Simulation summary

Crystal, Symmetry, System, Method, Remark, Result
LaRhAl5, P4/mmm, -, r²SCAN+SOC, -, volume 19.3 Å³ per atom
Cu2GaBSe4, I-4, -, WC, -, hole effective mass m_h* harmonically averaged over directions 0.366 m₀
BaZnGe, P-6m2, -, PET-OMat-S (machine-learned potential), -, ΔE_f -0.48 eV per atom
CsBaBr3, R-3c, -, PET-OMAD-S (machine-learned potential), -, maximum zone-centre phonon frequency ω_max of the modelled cell 141.2 1/cm
NaAlBiH, P63mc, -, PET-OMat-S (machine-learned potential), -, shear modulus (VRH average) 10.17 GPa; polycrystalline Young's modulus (Hill) 26.19 GPa; C11 47.56 GPa; C12 20.57 GPa; C13 12.23 GPa; C33 20.36 GPa
Rb2NaZnF6, Fm-3m, -, MS-PBEl, doubtful: it includes the strain energy of another functional's geometry, ΔE_f -2.29 eV per atom
Zr4InSnN2, P-6m2, -, DFT-HSE06, -, mean density of states in a window of roughly ±0.2 eV centred on E_F 0.359 states/eV per atom; shear modulus (VRH average) 82.45 GPa; polycrystalline Young's modulus (Hill) 208.8 GPa; C11 248.2 GPa; C12 88.19 GPa; C13 105.7 GPa
CaSn2S3, I4/mmm, +0.5% uniaxial strain along [100], PET-OMAD-S (machine-learned potential), -, volume 23.4 Å³ per atom
MgCdZn2O4, Cmmm, -, DFT-r2SCAN, doubtful, hole effective mass m_h* harmonically averaged over directions 0.820 m₀
L21 HfNi2Ga, -, -, DFT-PBEsol, -, resistivity ρ at 300 K 61.7 uOhm cm
Cu3Au2Sn, C2/m, -3% biaxial strain in the (010) plane, PET-OMAD-S (machine-learned potential), -, lowest zone-center optical phonon frequency (negative if imaginary) 67.95 1/cm
Sr4PbSe5, I4/m, -, rev-vdW-DF2, -, hole effective mass m_h* harmonically averaged over directions 0.373 m₀